| crystal | space group | system | functional | remark | result |
|---|---|---|---|---|---|
| the reaction CH3CH2OH* → CH3CHOH* + H* on Mo(110) precovered with 1.7 PhEt per nm² | - | 1.75 nm² cell, PhEt: ethylbenzene | RPBE//rev-vdW-DF2 | the search may have missed a lower arrangement of the layer | reverse activation barrier from the separately adsorbed products 1.03 eV |
| Nb | Im-3m | interstitial B at the 1/2⟨111⟩ edge dislocation, Burgers vector 1/2⟨111⟩, line along ⟨112⟩, glide plane (110), one defect per 8.0 Å of line | PBEsol | - | bulk value of the shortest B bond length 2.11 Å; net charge on the boron atom from Löwdin population analysis, in the bulk -0.76 e |
| amorphous Ga2O3 | - | O atom (bonded to 3 Ga; 3.62 Å from the defect) at an O vacancy (charge +2; the missing O was bonded to 3 Ga; nearest metals Ga at 1.4 Å, Ga at 2.0 Å, Ga at 2.3 Å, Ga at 2.7 Å and Ga at 3.3 Å) | LAK on r²SCAN geometries | such values missed their lab check; a learned potential made the glass | ¹⁷O quadrupolar coupling constant C_Q 4.24 MHz |
| amorphous phase of In-Ga-Zn-O with 1:2:1 cation stoichiometry | - | O atom (bonded to 2 Ga and 1 Zn at 1.84 to 1.98 Å), defect-free, quenched sample 7 | r2SCAN | such values missed their lab check; a learned potential made the glass | ¹⁷O quadrupolar coupling constant C_Q 3.81 MHz; EFG asymmetry parameter η 0.77 |
| the reactant complex of the gas-phase abstraction Al(CH3CH(CH3)O)(CH3)2 + Cl → Al(CH3C(CH3)O)(CH3)2 + HCl | - | doublet | ωB97X-D3(BJ) | - | S − ΣS(free reactants) at 298 K, 1 bar -118.5 J/(mol K); internuclear distance R(Al–Cl) of the additional bond between the two reactant fragments 2.13 Å; Al-Cl Mayer bond order (extra bond between the reactants) 1.10; net charge of the first reactant fragment from Hirshfeld population analysis 0.25 e; summed atomic spin populations Σρ_spin of the reactant 1 fragment 0.97 |
| Ge | - | B_{Ge}–Li_{i}, at the measured lattice, charge 0, C3v symmetry, atom: the defect's B, with 4 Ge and 1 Li as neighbours | r2SCAN | may depend on the cell's size and k-points | Einstein frequency along the stiffest axis (all other atoms fixed) 548 1/cm; single-atom vibrational frequency along the axis of intermediate stiffness with all other atoms frozen 473 1/cm; lowest vibrational wavenumber from the single-atom partial Hessian (all other atoms frozen) 473 1/cm |
| amorphous phase of In-Ga-Zn-O with 2:1:3 cation stoichiometry | - | O atom (bonded to 1 Ga and 3 Zn; 3.05 Å from the defect) at an O vacancy holding one H (charge -1; as H on metal; the missing O was bonded to 1 In and 2 Zn; nearest metals Zn at 1.2 Å, In at 1.8 Å, Zn at 2.0 Å, Zn at 3.2 Å and Zn at 3.3 Å) | r2SCAN | such values missed their lab check; a learned potential made the glass; it may ionize in a larger cell; metals trap two of the electrons, and in HSE06 such forms are almost never as stable as charge +1; the sign means little, as η is near 1 | ¹⁷O quadrupolar coupling constant C_Q 2.51 MHz; EFG asymmetry parameter η 0.98 |
| gallium aluminum phosphide (Ga3AlP4) | P-43m, no. 215 | Ce_{Ga} center, an ordered alloy | r²SCAN with HSE06 band edges | such peaks were too low in GaN; not checked against measurements | PL peak position for radiative electron capture by the +1 charge state 1.61 eV |
| titanium silicide (TiSi) | Pnma, no. 62 | scandium diffusion via vacancies, on Ti's site, paired with a vacancy of Ti, axes b < c < a, rich limits set by the pure elements or spontaneous vacancies, ignoring other compounds | RPBE on r²SCAN geometries | the same calculation in r2SCAN missed its lab check; diffusion in real samples may be far faster | activation energy of diffusion with equilibrium vacancies, Ti-rich 6.07 eV; activation energy of diffusion with equilibrium vacancies, Si-rich 4.59 eV |
| HCOOH* dissociation to HCOO* + H* on CO/Ir(211) with 9.1 CO species/nm² | - | 1.09 nm² cell | rev-vdW-DF2 | this method missed its lab check on clean surfaces' barriers; any barrier to entering the layer is left out | apparent activation energy relative to the gas-phase reactant -0.13 eV |
| Ba-doped polar orthorhombic Hf0.75Zr0.25O2 (Pca2₁) with Ba on 6.25% of cation sites and charge-compensating vacancies on 3.12% of O sites | - | stress-free, one quasi-random Hf23Zr7Ba2O62 cell | r2SCAN | not checked against measurements | average ion-clamped dielectric constant ε_∞ 4.72 |
| Pt | Fm-3m | step along [011] on the (100) surface, unreconstructed, one layer high, from the vicinal (5 -1 1) surface with terraces 6.9 Å wide, for the Pt atom with 8 neighbours within 3.32 Å | PBEsol | - | atomic shift from the bulk-truncated position perpendicular to the vicinal plane (positive toward the vacuum) -0.05 Å; mean bond strain with respect to the bulk crystal -1.3 %; centre of the occupied d band (ε_d − E_F) -2.70 eV |
| clean (10-10) surface of wurtzite ZnO | - | C atom (in C6H18N3Sn; bonded to 3 H and N; one of 6 alike) of the adsorbed product of the step Sn(NMe2)4 → Sn(NMe2)3* + NMe2*, coverage 0.75 per nm² | PBEsol ΔSCF on r²SCAN+rVV10 geometries | its lab check passed, but had no case like this; the product may have lower forms | C 1s core ionization energy (relative to the vacuum level of the surface with no adsorbate, calibrated using one experimental peak) 291.25 eV |
| C-type O3Y2 | - | Ge_{Y}–N_{O}, charge -2, C1 symmetry | r2SCAN | - | N–Ge bond length at the defect 1.853 Å; net integrated spin magnetization 0 μB |
| perovskite cell of 8 KTaO3 units with 6 of its tantalum atoms replaced by niobium | - | one quasi-random cell, stress-free, space group Cm, pseudocubic axes a ≤ b ≤ c | PBEsol | not checked against measurements; one mode may be slightly unstable | a-axis lattice constant 3.996 Å; cell length b 3.996 Å; unit-cell edge length c 4.005 Å; unit-cell volume per formula unit (V/Z) 63.95 Å³; ⟨B–X–B⟩ angle (B = octahedral cation, X = bridging anion) 173.2 degrees; maximum absolute deviation of the lattice angles α, β, γ from 90° 0.1 degrees |
| non-crystalline In-Ga oxide of metal composition In:Ga = 1:2 | - | O atom (bonded to 2 In and 2 Ga; to 2 In and 1 Ga without the defect; 2.48 Å from the defect) at an O vacancy holding one H (charge -1; as H on metal; the missing O was bonded to 1 In and 3 Ga; nearest metals Ga at 1.7 Å, Ga at 1.9 Å, Ga at 2.2 Å, In at 2.5 Å and Ga at 3.4 Å) | r2SCAN | such values missed their lab check; a learned potential made the glass; it may ionize in a larger cell; metals trap two of the electrons, and in HSE06 such forms are almost never as stable as charge +1 | ¹⁷O quadrupolar coupling constant C_Q -2.79 MHz; EFG asymmetry parameter η 0.17 |